- Sn<sub>2</sub>TeS<sub>6</sub> (P-31m): SCAN hole eff. mass (directional harmonic avg.) 1.546 m0
- Cu<sub>2</sub>TlAlSe<sub>3</sub>S (P1): HSE06 hole eff. mass (directional harmonic avg.) 0.296 m0, ΔE<sub>mix</sub> vs. I-4 Cu<sub>2</sub>TlAlSe<sub>4</sub> and I-4 Cu<sub>2</sub>TlAlS<sub>4</sub> 2.696 meV per atom
- ZnAlBO<sub>4</sub> (I-4): PBEsol (remark: doubtful) hole eff. mass (directional harmonic avg.) 6.689 m0
- BaTiP2O8 (P-3m1): PBEsol (remark: doubtful) hole eff. mass (directional harmonic avg.) 2.894 m0
- CsRbNa<sub>2</sub>Cd<sub>2</sub>O<sub>4</sub> (Cm): LMBJ (remark: doubtful) hole eff. mass (directional harmonic avg.) 4.118 m0
- RbKHgTe (F-43m): PBEsol hole eff. mass (directional harmonic avg.) 0.550 m0, Voigt–Reuss–Hill shear modulus 9.60 GPa, Young's modulus (Voigt–Reuss–Hill average) 24.13 GPa, elastic modulus C<sub>11</sub> 25.39 GPa, elastic modulus C<sub>12</sub> 12.14 GPa
- CaInAlCl<sub>2</sub>F<sub>4</sub> (C2): HSE06 hole eff. mass (directional harmonic avg.) 1.216 m0, ΔE<sub>mix</sub> vs. P312 CaInAlF<sub>6</sub> and P312 CaInAlCl<sub>6</sub> -23.17 meV per atom
- CsInTe2 (C2): SOGGA hole eff. mass (directional harmonic avg.) 0.389 m0
- BeCd<sub>3</sub>Se<sub>2</sub>Te<sub>2</sub> (C2): TM hole eff. mass (directional harmonic avg.) 0.261 m0, ΔE<sub>mix</sub> vs. I-42d Be<sub>2</sub>SeTe and I-42d Cd<sub>2</sub>SeTe 13.93 meV per atom
- TlInMo<sub>2</sub>O<sub>8</sub> (P-3m1): r2SCAN hole eff. mass (directional harmonic avg.) 1.984 m0
- NaICl2 (C2/c): r2SCAN+D4 (remark: doubtful) hole eff. mass (directional harmonic avg.) 1.635 m0
- B5P2AsSb2 (R3m): r2SCAN hole eff. mass (directional harmonic avg.) 0.240 m0